{"compound": "monoclinic hafnium dioxide", "space_group": "P2_1/c", "system": "Li at an interstitial site adjacent to a Sn dopant on a Hf site, μ_tot(q = +1) = 0 μB, μ_tot(q = 0) = 1 μB", "method": "HISS", "remark": "one charge is never the lowest (negative U); the host also self-traps holes; such values missed their lab check", "full width at half maximum of the emission band at 0 K for hole capture at charge 0 [eV]": 0.62}
{"compound": "elemental silicon", "system": "Se at a substitutional site adjacent to Pt at a substitutional site, μ_tot(q = +2) = 0 μB, μ_tot(q = +1) = 1 μB", "method": "DD-r2SCAN", "remark": "such values missed their lab check", "0 K emission peak width (FWHM) for capture of a CBM electron by the +2 charge state [eV]": 0.11}
{"compound": "4H-SiC", "space_group": "P63mc", "system": "Sc on Si's site next to vanadium (V, which isn't a vacancy) on Si's site, on the quasi-cubic site of Si and the quasi-cubic site of Si, net spin 1 μB at charge -1 and 2 μB at charge -2", "method": "HISS", "remark": "the pair isn't bound at some charges; such values missed their lab check", "full width at half maximum of the emission band at 0 K for hole capture at charge -2 [eV]": 0.47}
{"compound": "bixbyite yttrium(III) oxide", "system": "Bi dopant on an Y site, 6-fold O-coordinated Y site, mean distance 2.28 Å, total magnetic moment 0 μB for q = 0 and 1 μB for q = -1", "method": "DD-r2SCAN", "remark": "one charge is never the lowest (negative U); the host also self-traps holes; such values missed their lab check", "full width at half maximum of the emission band at 0 K for hole capture at charge -1 [eV]": 0.49}